AlBP2 (P-4m2), 10 GPa
functional: PBEsol
volumetric change: -7.230 %

α-magnesium antimonide, 3 GPa
functional: PBEsol
volumetric change: -5.678 %

Al3Pt2 (P-3m1), 10 GPa
functional: PBEsol
volumetric change: -5.214 %

AlAsBN (R3m), 2 GPa
functional: PBEsol
volumetric change: -1.259 %

LiBC (lithium borocarbide) (P6_3/mmc), 12 GPa
functional: PBEsol
volumetric change: -7.909 %

NaYS2 (sodium yttrium sulfide) (R-3m), 2 GPa
functional: PBEsol
volumetric change: -3.772 %

zircon-type LuPO4 (I41/amd), at 12 GPa
functional: PBEsol
volumetric change: -6.307 %

NbAs (niobium arsenide) (I4_1md), 5 GPa
functional: PBEsol
volumetric change: -2.632 %

zircon lutetium orthovanadate, 6 GPa
functional: PBEsol
volumetric change: -3.655 %

γ-TiAl (P4/mmm), at 6 GPa
functional: PBEsol
volumetric change: -4.444 %

hexagonal lanthana, 8 GPa
functional: PBEsol
volumetric change: -5.952 %

Lu (P63/mmc), at 0.5 GPa
functional: PBEsol
volumetric change: -0.948 %

LiNbO2 (lithium niobite) (P6_3/mmc), 8 GPa
functional: PBEsol
volumetric change: -4.528 %

hexagonal close-packed osmium, 3 GPa
functional: PBEsol
volumetric change: -0.680 %

InN2Sc (R3m), 5 GPa
functional: PBEsol
volumetric change: -3.243 %

wurtzite zinc oxide (P6_3mc), 5 GPa
functional: PBEsol
volumetric change: -3.131 %

3R-silver indium oxide, 4 GPa
functional: PBEsol
volumetric change: -3.084 %

akimotoite (MgSiO3) (R-3), at 12 GPa
functional: PBEsol
volumetric change: -5.186 %

wurtzite AlN (P63mc), at 4.5 GPa
functional: PBEsol
volumetric change: -2.119 %

wurtzite silicon carbide, 10 GPa
functional: PBEsol
volumetric change: -4.058 %

rutile tin dioxide (P4_2/mnm), 1.5 GPa
functional: PBEsol
volumetric change: -0.778 %

hcp ruthenium (P6_3/mmc), 9 GPa
functional: PBEsol
volumetric change: -2.400 %

rosiaite (lead metaantimonate), 12 GPa
functional: PBEsol
volumetric change: -10.11 %

α-cristobalite silica (P4_12_12), 3 GPa
functional: PBEsol
volumetric change: -15.85 %

CNNaO (R3m), 2 GPa
functional: r2SCAN
volumetric change: -5.988 %

AlBaGeH (P3m1), 2 GPa
functional: PBEsol
volumetric change: -3.729 %